DFT-PBEsol run on MnFeCoNi5 [Pmm2], under biaxial strain of +1% in the (001) plane, other dimensions fixed finished: average nearest-neighbor distance = 2.461 Å, min. Mn–1NN distance = 2.494 Å, distance from Mn to its farthest first-shell neighbor = 2.513 Å
DFT-r2SCAN run on FeCoPt2 [I-4m2] (remark: doubtful: it includes the strain energy of another functional's geometry) finished: ΔHf = -0.21 eV/atom
r2SCAN+D3(BJ) run on InB5N6 [P-62m], P = 6 GPa finished: dilatation ΔV/V = -10.45 %
DFT-PBE run on ZnAg3 [Cmmm] finished: atomic volume = 17.1 Å³ per atom